Crystal; Space group; System; Functional; Computed energy band gap [eV]; measured
ZrSiC2; R3m, no. 160; (11-20) surface plane, 4.9-Å-thick slab; DFT (PBE); 0.0; -
ordered ZnSe0.5Te0.5; R3m, no. 160; (11-20) surface plane, 8.4-Å-thick slab; PBE0@PBE; 3.2; bulk ZnSe0.5Te0.5 (alloy, F-43m): band gap 2.12 eV